First-principles data

Crystal	Space group	System	Functional	Remark	Surface energy γ [J m⁻²]
V3Ru	Cmcm	(001) face, 10.4 Å thick	DFT (LDA)	doubtful: it includes the strain energy of another functional's geometry	3.2
YHOSe	P2_1/m	(010) face, 11.8 Å thick	DFT (LDA)	doubtful: it includes the strain energy of another functional's geometry	0.9
WNi3	I4/mmm	(100) surface, 8.9 Å film	optB86b-vdW	doubtful: it includes the strain energy of another functional's geometry	3.1
Pb4O2SBr2	C2/m	(010) surface, 6.1 Å film	DFT-r2SCAN	-	0.5
NbW2	P-3m1	(10-10) surface, 11.7 Å film	PET-MAD-S 1.6 (machine-learned potential)	-	3.4
Pt2Ag5	C2/m	(100) face, 8.9 Å thick	DFT-PBEsol	-	1.8
RbAg3Te2	C2/m	(110) face, 8.7 Å thick	DFT-r2SCAN	-	0.3
Sc2NbSi2	P4/mbm	(101) face, 13.0 Å thick	DFT-r2SCAN	-	2.0